{"formula": "MgPb3Sn2Se6", "sg": "P3m1", "xc": "PET-OMat-S (machine-learned potential)", "remark": "without LO-TO splitting", "highest optical phonon frequency at Γ [cm^-1]": 223}
{"formula": "TaNi5", "sg": "F-43m, cubic", "xc": "HSE06", "volume [Å3/atom]": 11.5}
{"formula": "Pb2BiI", "sg": "R-3m, rhombohedral", "xc": "r2SCAN", "Hill shear modulus [GPa]": 16.10, "VRH-averaged elastic modulus E [GPa]": 41.21, "elastic constant C11 [GPa]": 55.58, "elastic constant C12 [GPa]": 19.46, "elastic constant C13 [GPa]": 22.75, "elastic constant C33 [GPa]": 41.51}
{"formula": "LiFePb2O6", "sg": "I4/m, tetragonal", "xc": "r2SCAN", "reflectivity at 589 nm [%]": 33.34, "index of refraction n for 589 nm light": 2.613, "optical extinction coefficient at a wavelength of 589 nm": 1.620, "index of refraction n for 193 nm light": 1.757, "optical extinction coefficient at a wavelength of 193 nm": 1.390}